Simulation summary

compound  system  functional  remark  final kinetic energy of the scattered Br atom [eV]  retained energy fraction of reflected Br [%]
bare monoclinic HfO2(-111) slab  one impact of a neutral 25 eV Br atom, incident along the normal, aimed at a point 0.1 Å from the highest Hf atom, on a line that passes 1.69 Å from O at the top and 0.10 Å from Hf 0.9 Å below the top, slab at 0 K  PBEsol molecular dynamics  not checked against measurements; one trajectory, not a mean  3.40  13.6